| compound | space group | case | method | remark | isotropic ¹¹⁹Sn hyperfine coupling constant A_iso [MHz] | anisotropic ¹¹⁹Sn hyperfine coupling constant b (A∥ = a + 2b) [MHz] |
|---|---|---|---|---|---|---|
| rutile tin dioxide | P4_2/mnm | Ga_Sn-Al_Sn associate, charge -1, spin 1/2, about Cs symmetry, nucleus: Sn with 6 O at 2.04 to 2.19 Å, 2.19 Å from the atom with the most spin | HSE06 | the isotropic part lacks core polarization | 145 | 7.84 |
| monoclinic hafnium oxide | - | Cu_i-Sn_Hf associate, charge +2, spin 1/2, about C1 symmetry, nucleus: Sn with 7 O at 2.03 to 2.37 Å and 1 Cu at 2.53 Å, part of the defect, 2.53 Å from the atom with the most spin | DD-PBE0 on HSE06 geometries | the isotropic part lacks core polarization | 28.9 | -1.19 |
| α-quartz SiO2 | P3221 | Hf on Si's site next to Sn on Si's site, charge -1, spin 1/2, about C1 symmetry, nucleus: Sn with 4 O at 1.99 to 2.06 Å, part of the defect and with the most spin | DD-PBE0 on HSE06 geometries | a lower, rearranged state exists; the isotropic part lacks core polarization | -14479 | -245 |